Computed values

| crystal | symmetry | system | functional | remark | result |
|---|---|---|---|---|---|
| monoclinic VSeS | Pm | spin-unpolarized | r²SCAN+D3(BJ) | - | average DOS within approximately ±0.4 eV of the Fermi level 0.674 states/eV per atom |
| WCrO6 | P4/nmm | - | r2SCAN meta-GGA | - | average DOS within approximately ±0.4 eV of the Fermi level 0.112 states/eV per atom |
| orthorhombic Nb3Ru5Ir4 | Pmmm | - | optB86b-vdW | - | average DOS within approximately ±0.4 eV of the Fermi level 0.854 states/eV per atom |
| orthorhombic NbRh | Pmma | - | N12 | - | average DOS within approximately ±0.4 eV of the Fermi level 0.924 states/eV per atom |
| trigonal Ge8SiC7 | P3m1 | (0001) biaxial strain, ε = -0.8% | r²SCAN+rVV10 | - | average DOS within approximately ±0.4 eV of the Fermi level 0.227 states/eV per atom; E_strain 1.561 meV per atom; ⟨σ_∥⟩ (tension positive) -2.249 GPa |
| orthorhombic Nb3Mo2Rh | Cmmm | - | GGA-PBEsol | - | average DOS within approximately ±0.4 eV of the Fermi level 0.695 states/eV per atom |
| AgCuIn | P-6m2 | - | r2SCAN meta-GGA | - | average DOS within approximately ±0.4 eV of the Fermi level 0.227 states/eV per atom |
| monoclinic Ge5Si3C6 | Cm | (001) biaxial strain, ε = +2% | GGA-PBEsol | - | average DOS within approximately ±0.4 eV of the Fermi level 0.096 states/eV per atom; ⟨σ_∥⟩ (tension positive) 5.532 GPa |
| rhombohedral BaPd4O8 | R-3m | in the BaNi4O8 lattice | r2SCAN meta-GGA | doubtful: the cells may differ in a second way, such as a distortion that only some of them made, so their differences needn't come from the stated change | average DOS within approximately ±0.4 eV of the Fermi level 0.604 states/eV per atom |
| monoclinic Ta4TiV3Fe4 | P2/m | - | r2SCAN meta-GGA | - | average DOS within approximately ±0.4 eV of the Fermi level 1.007 states/eV per atom; Hill-averaged shear modulus G_H 88.56 GPa; VRH-averaged elastic modulus E 235.9 GPa; Poisson's ratio (Voigt–Reuss–Hill average) 0.332; polycrystalline longitudinal sound velocity 5.541 km s⁻¹; polycrystalline transverse sound velocity 2.780 km s⁻¹ |
| Ni8Li3ZnGe4 | I4/mmm | - | DFT-LDA | - | average DOS within approximately ±0.4 eV of the Fermi level 0.511 states/eV per atom |
| trigonal Nb2Re2STe7 | P3m1 | - | rVV10 | - | average DOS within approximately ±0.4 eV of the Fermi level 0.767 states/eV per atom; maximum local spin moment 0.299 μB |
| Ti2Nb4Mo8AlAg | C2/m | - | r²SCAN+SOC | - | average DOS within approximately ±0.4 eV of the Fermi level 0.944 states/eV per atom |
| tetragonal Ni3AgIn4 | P4/mmm | P4/mmm ordering, 33% unlike pairs | DFT-LDA | - | average DOS within approximately ±0.4 eV of the Fermi level 0.424 states/eV per atom |
| TaNb2Mo2W6 | Cm | -3% biaxial strain in the (100) plane | r²SCAN+SOC | - | average DOS within approximately ±0.4 eV of the Fermi level 0.412 states/eV per atom |
| monoclinic MoCrSb4 | Cm | (001) biaxial strain, ε = -1.2% | HSE06 hybrid DFT | - | average DOS within approximately ±0.4 eV of the Fermi level 0.289 states/eV per atom; maximum local spin moment 3.428 μB |
| orthorhombic Ti12CO3N2 | Cmm2 | 2.5 GPa | HSE03 | - | average DOS within approximately ±0.4 eV of the Fermi level 0.417 states/eV per atom |
| V12GeAs3 | Fm-3 | - | vdW-DF3-opt2 | - | average DOS within approximately ±0.4 eV of the Fermi level 0.995 states/eV per atom |
| triclinic CuWO4 | P-1 | 3 GPa | r2SCAN meta-GGA | - | average DOS within approximately ±0.4 eV of the Fermi level 0.394 states/eV per atom |
| Pd8InSn2 | C2/m | - | GGA-PBEsol | - | average DOS within approximately ±0.4 eV of the Fermi level 0.456 states/eV per atom; Hill-averaged shear modulus G_H 39.81 GPa; VRH-averaged elastic modulus E 110.2 GPa; Poisson's ratio (Voigt–Reuss–Hill average) 0.384; polycrystalline longitudinal sound velocity 4.320 km s⁻¹; polycrystalline transverse sound velocity 1.873 km s⁻¹ |
| WFeIr6 | P4/mmm | - | HISS | - | average DOS within approximately ±0.4 eV of the Fermi level 0.353 states/eV per atom; maximum local spin moment 3.854 μB |
| tetragonal Gd3ZrO | P-4m2 | - | HSEsol | - | average DOS within approximately ±0.4 eV of the Fermi level 0.664 states/eV per atom; maximum local spin moment 7.129 μB |
| orthorhombic Nb15Co | Cmmm | uniaxial strain ε = +0.8% along [010] | r2SCAN meta-GGA | - | average DOS within approximately ±0.4 eV of the Fermi level 1.134 states/eV per atom; E_strain 0.226 meV per atom; stress along the uniaxial loading direction (positive for tension) 0.645 GPa |
| triclinic Au8In2Bi | P-1 | (100) biaxial strain, ε = +1.6% | HSE06 hybrid DFT | - | average DOS within approximately ±0.4 eV of the Fermi level 0.255 states/eV per atom |